Calculated properties

r2SCAN meta-GGA run on hexagonal Sn6CuTe2 (space group P-62m) finished: formation energy per atom = 0.2 eV atom⁻¹
HSE06+D3(BJ) run on triclinic C6H10Cl4N4Ni (space group P-1) (remark: doubtful) finished: CBM effective mass = 2.42 m_e
MVS run on FeIr8 (space group I4/mmm) finished: calculated electronic band gap = 0.0 eV
DFT (PBEsol) run on orthorhombic ZrNb6Au (space group Amm2) finished: average volume per atom = 18 Å³/atom
DFT (PBEsol) run on orthorhombic SnSi2O6 (space group C222), on the lattice of Si2GeO6 finished: CBM effective mass = 0.63 m_e
HSE06 hybrid DFT run on tetragonal Mg4In3Ge (space group P4/mmm) finished: calculated electronic band gap = 0.0 eV
WC run on cubic Zr4Ni7Ge6 (space group Im-3m) finished: density of states within about 0.4 eV of the Fermi energy = 0.773 states/eV per atom
r²SCAN+D3(BJ) run on C8H7ClO2Ru (space group P-1), +1% biaxial strain in the (001) plane (remark: doubtful) finished: hole effective mass (harmonic mean over directions) = 8.835 m_e
HSE06 hybrid DFT run on monoclinic CdSbP (space group C2) finished: calculated min. direct gap = 1.312 eV
N12 run on tetragonal IrGa4Al (space group I4/mcm), -2.4% biaxial strain in the (001) plane finished: average volume per atom = 16 Å³/atom
MACE-MPA-0 (machine-learned potential) run on cubic Li2CuIn (space group F-43m) finished: average volume per atom = 16 Å³/atom
DFT-LDA run on RuI3 (space group P63/mcm), +4.5% shear strain between [0001] and [1-100] finished: calculated electronic band gap = 0.0 eV